PET-MAD-S 1.6 (machine-learned potential) run on InGaAs2 in P3m1 (remark: without LO-TO splitting) finished: top zone-centre optical mode = 243 cm⁻¹